First-principles data

Formula	System	Theory	Remark	Result
amorphous In-Zn-O with In:Zn = 1:3	Zn atom (bonded to 4 O at 1.94 to 2.15 Å), no defects, quench #7	r2SCAN meta-GGA	such values missed their lab check; a learned potential made the glass; the sign means little, as η is near 1	quadrupole coupling C_Q of ⁶⁷Zn -13.5 MHz; field-gradient asymmetry η 0.98
amorphous phase of In-Ga-Zn-O with 2:1:1 cation stoichiometry	Zn atom (bonded to 3 O; to 4 O without the defect; 2.86 Å from the defect) at interstitial H (charge -1; as H on metal; nearest metals In at 1.8 Å, In at 2.7 Å, Zn at 2.8 Å, Zn at 2.9 Å and Zn at 3.5 Å)	r2SCAN meta-GGA	such values missed their lab check; a learned potential made the glass; usually not the lowest form at this charge; the sign means little, as η is near 1	quadrupole coupling C_Q of ⁶⁷Zn -47.0 MHz; field-gradient asymmetry η 0.90
amorphous In-Ga-Zn oxide (In:Ga:Zn = 1:3:6)	Zn atom (bonded to 4 O; 3.40 Å from the defect) at an O vacancy with one H 2.4 Å away (charge -1; as H on metal; the missing O was bonded to 2 In, 1 Ga and 1 Zn; the metals nearest to the vacant site are In at 1.7 Å, Ga at 1.9 Å, Zn at 2.3 Å, In at 2.6 Å and Zn at 3.4 Å)	r2SCAN meta-GGA	such values missed their lab check; a learned potential made the glass; it may ionize in a larger cell; metals trap two of the electrons, and in HSE06 such forms are almost never as stable as charge +1	quadrupole coupling C_Q of ⁶⁷Zn 23.4 MHz; field-gradient asymmetry η 0.35
amorphous phase of In-Ga-Zn-O with 1:1:2 cation stoichiometry	Zn atom (bonded to 4 O; 3.76 Å from the defect) at interstitial H (charge -1; as H on metal; nearest metals Zn at 1.6 Å, In at 1.9 Å, Ga at 2.5 Å, Ga at 3.0 Å and Ga at 3.4 Å)	LAK on r²SCAN geometries	such values missed their lab check; a learned potential made the glass; usually not the lowest form at this charge; includes a lasting rearrangement of the glass	quadrupole coupling C_Q of ⁶⁷Zn -27.1 MHz
amorphous In-Zn-O with In:Zn = 1:5	Zn atom (bonded to 4 O; 3.56 Å from the defect) at an O vacancy holding two H (charge 0; as two H on metals; the missing O was bonded to 4 Zn; nearest metals Zn at 1.9 Å, Zn at 1.9 Å, Zn at 2.3 Å, Zn at 2.4 Å and Zn at 3.1 Å)	HSE06 on r²SCAN geometries	such values missed their lab check; a learned potential made the glass	quadrupole coupling C_Q of ⁶⁷Zn 23.6 MHz
amorphous In-Zn-O with In:Zn = 1:2	Zn atom (bonded to 4 O; 3.86 Å from the defect) at an O vacancy (charge +2; the missing O was bonded to 1 In and 3 Zn; nearest metals Zn at 1.9 Å, Zn at 2.3 Å, In at 2.3 Å, Zn at 2.6 Å and Zn at 2.9 Å)	r2SCAN meta-GGA	such values missed their lab check; a learned potential made the glass	quadrupole coupling C_Q of ⁶⁷Zn 21.4 MHz; field-gradient asymmetry η 0.30
amorphous Ga-Zn-O with Ga:Zn = 1:2	Zn atom (with a share of the trapped electrons; neighbours O at 2.08 and 2.21 Å; H at 1.69 Å; nearest metal Ga at 2.52 Å; 1.36 Å from the defect) at an O vacancy holding one H (charge -1; as H on metal; the missing O was bonded to 1 Ga and 2 Zn; nearest metals Zn at 1.4 Å, Ga at 1.6 Å, Zn at 2.3 Å, Zn at 3.2 Å and Zn at 3.3 Å)	r2SCAN meta-GGA	such values missed their lab check; a learned potential made the glass; metals trap two of the electrons, and in HSE06 such forms are almost never as stable as charge +1	quadrupole coupling C_Q of ⁶⁷Zn 24.6 MHz; field-gradient asymmetry η 0.69
amorphous phase of In-Ga-Zn-O with 5:1:6 cation stoichiometry	Zn atom (bonded to 4 O; 3.05 Å from the defect) at interstitial H (charge -1; as a hydroxyl; nearest metals Zn at 2.3 Å, Zn at 2.6 Å, In at 2.7 Å, In at 2.9 Å and In at 2.9 Å)	r2SCAN meta-GGA	such values missed their lab check; a learned potential made the glass; it may ionize in a larger cell; metals trap two of the electrons, and in HSE06 such forms are almost never as stable as charge +1; includes a lasting rearrangement of the glass	quadrupole coupling C_Q of ⁶⁷Zn 19.8 MHz; field-gradient asymmetry η 0.49
amorphous In-Zn oxide (In:Zn = 1:1)	Zn atom (bonded to 4 O at 1.91 to 2.25 Å), defect-free, quenched sample 5	HSE06 on r²SCAN geometries	such values missed their lab check; a learned potential made the glass	quadrupole coupling C_Q of ⁶⁷Zn 37.2 MHz
amorphous Ga-Zn-O with Ga:Zn = 1:5	Zn atom (bonded to 4 O; 3.92 Å from the defect) at an O vacancy holding two H (charge 0; as two H on metals; the missing O was bonded to 1 Ga and 3 Zn; nearest metals Zn at 1.6 Å, Ga at 2.0 Å, Zn at 2.2 Å, Zn at 2.3 Å and Ga at 3.3 Å)	r2SCAN meta-GGA	such values missed their lab check; a learned potential made the glass; the sign means little, as η is near 1	quadrupole coupling C_Q of ⁶⁷Zn -12.6 MHz; field-gradient asymmetry η 0.91
InGaZnO4 quenched into the amorphous state at 3 K ps⁻¹	Zn atom (bonded to 4 O at 1.92 to 2.07 Å), no defects, quench #6	HSE06 on r²SCAN geometries	such values missed their lab check; a learned potential made the glass	quadrupole coupling C_Q of ⁶⁷Zn 22.1 MHz
amorphous phase of In-Ga-Zn-O with 1:1:4 cation stoichiometry	Zn atom (neighbours O at 1.91 and 1.93 Å; H at 1.64 Å; nearest metal Zn at 2.57 Å; 1.64 Å from the defect) at an O vacancy with one H 2.9 Å away (charge -1; as H on metal; the missing O was bonded to 4 Zn; the metals nearest to the vacant site are Zn at 1.1 Å, Zn at 1.6 Å, Zn at 2.2 Å, Zn at 3.2 Å and Zn at 3.3 Å)	HSE06 on r²SCAN geometries	such values missed their lab check; a learned potential made the glass; metals trap two of the electrons, and in HSE06 such forms are almost never as stable as charge +1; includes a lasting rearrangement of the glass	quadrupole coupling C_Q of ⁶⁷Zn 33.7 MHz; field-gradient asymmetry η 0.05
amorphous phase of In-Ga-Zn-O with 1:2:1 cation stoichiometry	Zn atom (bonded to 4 O; 3.90 Å from the defect) at interstitial H (charge -1; as a hydroxyl; nearest metals In at 2.5 Å, Zn at 2.6 Å, In at 2.7 Å, In at 2.7 Å and Zn at 2.8 Å)	r2SCAN meta-GGA	such values missed their lab check; a learned potential made the glass; it may ionize in a larger cell; metals trap two of the electrons, and in HSE06 such forms are almost never as stable as charge +1; includes a lasting rearrangement of the glass	quadrupole coupling C_Q of ⁶⁷Zn 20.9 MHz; field-gradient asymmetry η 0.83
amorphous phase of In-Ga-Zn-O with 1:4:1 cation stoichiometry	Zn atom (bonded to 4 O; 2.31 Å from the defect) at an O vacancy (charge 0; the missing O was bonded to 1 In, 1 Ga and 1 Zn; nearest metals In at 2.3 Å, Zn at 2.3 Å, Ga at 2.6 Å, Ga at 2.6 Å and Zn at 3.2 Å)	LAK on r²SCAN geometries	such values missed their lab check; a learned potential made the glass; it may ionize in a larger cell; includes a lasting rearrangement of the glass; the sign means little, as η is near 1	quadrupole coupling C_Q of ⁶⁷Zn 16.0 MHz
amorphous In-Ga-Zn oxide (In:Ga:Zn = 2:1:3)	Zn atom (bonded to 4 O; to 5 O without the defect; 3.99 Å from the defect) at an O vacancy holding two H (charge +2; as one H on metal and a hydroxyl; the missing O was bonded to 1 Ga and 3 Zn; nearest metals Zn at 1.9 Å, Zn at 2.0 Å, Zn at 2.3 Å, Ga at 3.1 Å and Zn at 3.4 Å)	HSE06 on r²SCAN geometries	such values missed their lab check; a learned potential made the glass	quadrupole coupling C_Q of ⁶⁷Zn 40.2 MHz
amorphous Ga-Zn-O with Ga:Zn = 2:1	Zn atom (bonded to 4 O; 3.49 Å from the defect) at an O vacancy with one H 4.1 Å away (charge -1; as H on metal; the missing O was bonded to 2 Ga and 1 Zn; the metals nearest to the vacant site are Zn at 1.3 Å, Ga at 1.4 Å, Ga at 2.5 Å, Ga at 3.3 Å and Ga at 3.7 Å)	LAK on r²SCAN geometries	such values missed their lab check; a learned potential made the glass; metals trap two of the electrons; includes a lasting rearrangement of the glass	quadrupole coupling C_Q of ⁶⁷Zn 25.7 MHz
amorphous Ga-Zn-O with Ga:Zn = 1:1	Zn atom (bonded to 4 O; 3.23 Å from the defect) at interstitial H (charge +1; as a hydroxyl; nearest metals Ga at 2.4 Å, Zn at 2.6 Å, Zn at 2.9 Å, Ga at 3.2 Å and Zn at 3.2 Å)	LAK on r²SCAN geometries	such values missed their lab check; a learned potential made the glass; includes a lasting rearrangement of the glass	quadrupole coupling C_Q of ⁶⁷Zn -26.7 MHz
amorphous phase of In-Ga-Zn-O with 3:1:2 cation stoichiometry	Zn atom (bonded to 5 O; 3.78 Å from the defect) (the higher in coupling of 2 such) at an O vacancy with one H 2.8 Å away (charge -1; as H on metal; the missing O was bonded to 2 In, 1 Ga and 1 Zn; the metals nearest to the vacant site are In at 1.5 Å, In at 2.1 Å, Zn at 2.2 Å, Ga at 2.2 Å and Ga at 3.4 Å)	r2SCAN meta-GGA	such values missed their lab check; a learned potential made the glass; metals trap two of the electrons, and in HSE06 such forms are almost never as stable as charge +1	quadrupole coupling C_Q of ⁶⁷Zn -24.0 MHz; field-gradient asymmetry η 0.80
amorphous Ga-Zn-O with Ga:Zn = 5:1	Zn atom (bonded to 4 O; 3.74 Å from the defect) at an O vacancy holding one H (charge -1; as H on metal; the missing O was bonded to 3 Ga; nearest metals Ga at 1.6 Å, Ga at 1.7 Å, Ga at 2.1 Å, Ga at 3.2 Å and Ga at 3.6 Å)	r2SCAN meta-GGA	such values missed their lab check; a learned potential made the glass; metals trap two of the electrons; the sign means little, as η is near 1	quadrupole coupling C_Q of ⁶⁷Zn 17.6 MHz; field-gradient asymmetry η 0.99
amorphous In-Zn-O with In:Zn = 2:1	Zn atom (bonded to 4 O; 3.58 Å from the defect) at an O vacancy holding one H (charge +1; as H on metal; the missing O was bonded to 1 In and 2 Zn; nearest metals Zn at 1.9 Å, In at 1.9 Å, Zn at 2.4 Å, In at 3.4 Å and In at 3.5 Å)	LAK on r²SCAN geometries	such values missed their lab check; a learned potential made the glass	quadrupole coupling C_Q of ⁶⁷Zn -15.8 MHz